Na2SiSeO6 in R3, #146 ((11-20)-plane biaxial strain: +0.75%) was studied in PET-OMat-S (machine-learned potential), where its strain energy per atom equals 0.697 meV atom⁻¹ and its average in-plane stress (tensile positive) equals 1.328 GPa.

Within MACE-MPA-0 (machine-learned potential), KSeO2F in P21/m, #11 ([100] axis strained uniaxially by +1.6%) is found to have a strain energy per atom of 0.536 meV atom⁻¹ and a tension-positive uniaxial stress of 0.522 GPa.

ordered InSe0.75S0.25 in R3m, #160 ([11-20] axis strained uniaxially by -0.5%) was studied in MACE-MPA-0+D3(BJ) (machine-learned potential), where its strain energy per atom equals 0.138 meV atom⁻¹ and its tension-positive uniaxial stress equals -0.297 GPa.

rock-salt SnSe in Fm-3m, #225 ([111] axis strained uniaxially by -4.5%) was studied in LDA, where its strain energy per atom equals 8.393 meV atom⁻¹ and its tension-positive uniaxial stress equals -2.212 GPa.